An Ir-for-Ge substitution in α-GeTe (R3m, rhombohedral) was studied in r2SCAN+rVV10 with HSE06 band edges (remark: a further charge may be stable; this method missed its lab check), where its highest stable charge equals 1 e and its lowest stable charge equals -3 e.

Within r2SCAN with HSE06 band edges, interstitial As in monoclinic HfO₂ (remark: a lower state may be missing) is found to have a highest stable charge of 5 e and a lowest stable charge of -3 e.

A C-for-S substitution in hexagonal CdS was studied in DFT-HSE06 (remark: a further charge may be stable), where its highest stable charge equals 3 e.

H on O's site in tetragonal BaTiO3 (P4mm) (on the 1b site with 2 Ti neighbours at a mean 2.05 Å) was studied in DD-RSH-CAM (remark: the perfect host is probably unstable at 0 K; a further charge may be stable; this method missed its lab check), where its highest stable charge equals 1 e and its lowest stable charge equals 0.00 e.

A W-for-Sn substitution in α-SnO was studied in DFT-HSE06 (remark: a further charge may be stable; this method missed its lab check), where its highest stable charge equals 2 e and its lowest stable charge equals 0.00 e.

Cr on Ga's site in ZnInGaO4 (R3m) was studied in DD-RSH-CAM (remark: a charge may not be stable; this method missed its lab check), where its highest stable charge equals 2 e and its lowest stable charge equals -1 e.

Within DD-RSH-CAM, a Ta-for-Hf substitution in HfZrO₄ (Cmmm, orthorhombic) (remark: a further charge may be stable; this method missed its lab check) is found to have a highest stable charge of 1 e.

Within DFT-HSE06, interstitial Na in AlN (remark: a lower state may be missing; a further charge may be stable; this method missed its lab check) is found to have a highest stable charge of 1 e and a lowest stable charge of 0.00 e.

Interstitial K in 2H-WS₂ was studied in r2SCAN+rVV10 with HSE06 band edges (remark: a lower state may be missing), where its highest stable charge equals 1 e and its lowest stable charge equals 0.00 e.

an adatom of H on free-standing monolayer MoS2 (2H) under 2% biaxial compression was studied in DFT-HSE06, where its highest stable charge equals 1 e and its lowest stable charge equals -1 e.

Interstitial F in CuAu-ordered GaAlAs₂ (P-4m2, tetragonal) (ordered phase of the alloy) was studied in DD-RSH-CAM (remark: a lower state may be missing; this method missed its lab check), where its highest stable charge equals 1 e and its lowest stable charge equals -1 e.

Interstitial Fe in AlSb (F-43m) was studied in r2SCAN+rVV10 with HSE06 band edges (remark: a lower state may be missing), where its highest stable charge equals 1 e and its lowest stable charge equals -1 e.

Within DD-RSH-CAM, interstitial Co in diamond cubic Si (Fd-3m) (remark: a lower state may be missing; this method missed its lab check) is found to have a highest stable charge of 1 e and a lowest stable charge of 0.00 e.

An O-for-Sb substitution in GaSb was studied in DFT-HSE06 (remark: this method missed its lab check), where its highest stable charge equals 1 e and its lowest stable charge equals -1 e.

A Mo-for-Al substitution in InAl₇N₈ (Cm, monoclinic) (atomically ordered alloy, substitution at the 4b Wyckoff site, 4 neighbouring N atoms, average site–N distance 1.90 Å) was studied in DFT-HSE06, where its highest stable charge equals 3 e and its lowest stable charge equals -1 e.

Within DFT-HSE06, a Ca-for-Dy substitution in Dy₂O₃ (Ia-3, cubic) (Wyckoff 8a site, 6-fold coordinated by O, mean neighbour distance 2.28 Å) (remark: a charge may not be stable; a lower state may be missing; a further charge may be stable; not checked against measurements) is found to have a highest stable charge of 2 e.